manganese diboride (MnB<sub>2</sub>) (P6/mmm, hexagonal) by PBEsol => energy of formation -0.31 eV per atom [experiment: formation enthalpy -94.1 kJ/mol (hexagonal, 298.15 K)]
Pb3Zn2S2Te3 (Imm2) by PET-MAD-S 1.6 (machine-learned potential) => energy of formation -0.42 eV per atom
Cs2KVI6 (Fm-3m) by r²SCAN => energy of formation -1.45 eV per atom
MnCdAl<sub>2</sub> (I4/mmm, tetragonal) by SevenNet-0 (machine-learned potential) => energy of formation 0.05 eV per atom
Mo3Cr2C2N3 (I4mm) by r²SCAN (remark: doubtful) => energy of formation -0.25 eV per atom
W<sub>2</sub>Mn<sub>3</sub>Co (R-3m, rhombohedral) by r²SCAN (remark: doubtful: a missing or small moment may come from starting with too little spin, or none) => energy of formation 0.21 eV per atom
Mg<sub>2</sub>ZnGe<sub>2</sub>O<sub>7</sub> (P-42<sub>1</sub>m, tetragonal) by MACE-MPA-0 (machine-learned potential) => energy of formation -1.97 eV per atom
CaPt<sub>2</sub>ZnSn (P4/nmm, tetragonal) by r²SCAN => energy of formation -0.76 eV per atom
La<sub>2</sub>YIn<sub>3</sub>Te<sub>6</sub> (C2/m, monoclinic) by SCAN (remark: doubtful: it includes the strain energy of another functional's geometry) => energy of formation -1.15 eV per atom
PbHg<sub>4</sub>Se<sub>5</sub> (I-4m2, tetragonal) by PET-OMat-S (machine-learned potential) => energy of formation -0.22 eV per atom
NbTi<sub>2</sub>O<sub>6</sub> (P4<sub>2</sub>/mnm, tetragonal) by PBEsol => energy of formation -3.00 eV per atom
NbRh<sub>3</sub> (P6<sub>3</sub>/mmc, hexagonal) by RPA@r2SCAN => energy of formation -0.56 eV per atom
GaB2As3 (Imm2) by PBEsol => energy of formation -0.01 eV per atom
In<sub>5</sub>AlAs<sub>6</sub> (Pm, monoclinic) by HSE06 => energy of formation -0.41 eV per atom
Fe<sub>4</sub>CoPdMn<sub>2</sub> (I4/mmm, tetragonal) by PET-OMat-S (machine-learned potential) => energy of formation 0.07 eV per atom
Hg<sub>4</sub>SiGe<sub>3</sub> (R3m, rhombohedral) by PBEsol => energy of formation 0.27 eV per atom
Au<sub>8</sub>SF<sub>6</sub> (R-3, rhombohedral) by PET-MAD-S 1.6+D3(BJ) (machine-learned potential) => energy of formation -0.51 eV per atom
Na<sub>2</sub>MgZrSeS<sub>3</sub> (P1, triclinic) by BEEF-vdW (remark: doubtful: it includes the strain energy of another functional's geometry) => energy of formation -1.47 eV per atom
TaNi<sub>2</sub> (Fd-3m, cubic) by r²SCAN => energy of formation -0.21 eV per atom
YScMg<sub>6</sub> (P4/mmm, tetragonal) by r²SCAN => energy of formation -0.05 eV per atom
Al4BP5 (I-4m2) by r²SCAN => energy of formation -0.53 eV per atom
RuCo<sub>4</sub>Cu<sub>4</sub> (I4/mmm, tetragonal) by HSE06 => energy of formation 0.04 eV per atom
WCo3 (P4/mmm) by PBEsol => energy of formation 0.07 eV per atom
W<sub>2</sub>Ru<sub>5</sub>Co (Amm2, orthorhombic) by HSE06 => energy of formation 0.01 eV per atom
RbGeBiI<sub>6</sub> (P312, trigonal) by MS0 (remark: doubtful: it includes the strain energy of another functional's geometry) => energy of formation -0.77 eV per atom
HfNbO4 (Pc) by PBEsol => energy of formation -3.09 eV per atom
HfGa<sub>2</sub>F<sub>8</sub> (C2/m, monoclinic) by PBEsol => energy of formation -2.95 eV per atom
Li5CuO2Te (P4/mmm) by PBEsol => energy of formation -1.32 eV per atom
Mn<sub>5</sub>Fe<sub>6</sub>Si (Immm, orthorhombic) by r²SCAN => energy of formation 0.15 eV per atom
Hf<sub>3</sub>Ti<sub>2</sub>C<sub>2</sub>N<sub>3</sub> (R3m, rhombohedral) by MACE-MPA-0 (machine-learned potential) => energy of formation -1.49 eV per atom
Ca<sub>2</sub>FeN<sub>2</sub> (C2/m, monoclinic) by LDA (remark: not the ground state; doubtful: it includes the strain energy of another functional's geometry) => energy of formation -1.04 eV per atom
BeMg3S4 (I-42m) by PET-OMat-S (machine-learned potential) => energy of formation -1.30 eV per atom